Computed values

F-loss channel forming RuF(NH2)⁻ in DEA to gaseous RuF2(NH2) by B2GP-PLYP-D3(BJ)//ωB97X-D3(BJ) (remark: not checked against measurements; a ground state's spin is unsure) -> thermochemical threshold energy at 0 K 2.31 eV
dissociative electron attachment to gas-phase CHClI yielding H⁻ and CClI by PBE0-D3(BJ)//ωB97X-D3(BJ) (remark: not checked against measurements) -> thermochemical threshold energy at 0 K 3.29 eV
gas-phase negative-ion formation process CuCl + e⁻ → Cl + Cu⁻ by ωB97M-V//ωB97X-D3(BJ) (remark: not checked against measurements) -> thermochemical threshold energy at 0 K 2.70 eV
gas-phase dissociative ionization e⁻ + V(OiPr) → V⁺ + OiPr + 2 e⁻ by ωB97M-V//ωB97X-D3(BJ) (remark: not checked against measurements; unsure, as CCSD(T) disagrees) -> thermochemical threshold energy at 0 K 10.40 eV
gas-phase dissociative ionization e⁻ + AsMe3 → AsMe2 + CH3⁺ + 2 e⁻ by r2SCAN-D4//ωB97X-D3(BJ) (remark: not checked against measurements) -> thermochemical threshold energy at 0 K 12.67 eV
dissociative electron attachment to gas-phase GaH2I yielding H⁻ and GaHI by PBE0-D3(BJ)//ωB97X-D3(BJ) (remark: not checked against measurements) -> thermochemical threshold energy at 0 K 2.52 eV
OH⁻ formation from gaseous SnCl2(OH) by electron-induced ion-pair dissociation, leaving SnCl2⁺ by ωB97M-V//ωB97X-D3(BJ) (remark: not checked against measurements) -> thermochemical threshold energy at 0 K 10.07 eV
the gas-phase dissociative electron attachment e⁻ + OsO3 → OsO2 + O⁻ by r2SCAN-D4//ωB97X-D3(BJ) (remark: not checked against measurements) -> thermochemical threshold energy at 0 K 4.89 eV
electron-impact cracking of WCl2Br gas to WClBr⁺ + Cl + 2e⁻ by r2SCAN-D4//ωB97X-D3(BJ) (remark: not checked against measurements) -> thermochemical threshold energy at 0 K 12.34 eV
the gas-phase dissociative ionization e⁻ + BF2Br → BFBr + F⁺ + 2 e⁻ by CCSD(T)//ωB97X-D3(BJ) (remark: not checked against measurements) -> thermochemical threshold energy at 0 K 24.50 eV
electron-impact cracking of POCl2 gas to POCl⁺ + Cl + 2e⁻ by CCSD(T)//ωB97X-D3(BJ) (remark: not checked against measurements) -> thermochemical threshold energy at 0 K 12.57 eV
the gas-phase dissociative electron attachment e⁻ + Sb(NMe2)2 → Sb(NMe2)⁻ + NMe2 by CCSD(T)//ωB97X-D3(BJ) (remark: not checked against measurements) -> thermochemical threshold energy at 0 K 1.05 eV
gas-phase reaction e + CBr2I2 → CBr2I + I⁺ + 2e by r2SCAN-D4//ωB97X-D3(BJ) -> thermochemical threshold energy at 0 K 11.79 eV
gas-phase dissociative electron attachment e⁻ + BMe(OEt) → BMe + OEt⁻ by r2SCAN-D4//ωB97X-D3(BJ) (remark: not checked against measurements) -> thermochemical threshold energy at 0 K 3.35 eV
gas-phase dissociative electron attachment e⁻ + HfCpCl → HfCp⁻ + Cl by B2GP-PLYP-D3(BJ)//ωB97X-D3(BJ) (remark: not checked against measurements; a ground state's spin is unsure; spin-contaminated) -> thermochemical threshold energy at 0 K 5.23 eV
the gas-phase dissociative electron attachment e⁻ + CoHCl2 → CoCl2⁻ + H by r2SCAN-D4//ωB97X-D3(BJ) (remark: not checked against measurements) -> thermochemical threshold energy at 0 K -0.95 eV